Computed values

Calculations on a vacuum-separated ZrO2 (011) slab containing 8 cation planes and constructed from the non-centrosymmetric orthorhombic structure (space group Pca2_1) (c-axis polarization, substitution of 2 F for one O on both sides of the slab (2 per side, cell area 38 Å²)) with r2SCAN+rVV10 (remark: not checked against measurements; it may have no barrier to the lower form; only metastable) yield a polar displacement in the film's middle as a share of the bulk's (along the bulk's direction) of 62 %, a polar displacement of the cations relative to the anions in the film's middle (in-plane magnitude) of 0.188 Å and a polar displacement of the cations relative to the anions in the film's middle (toward the positive face) of 0.067 Å.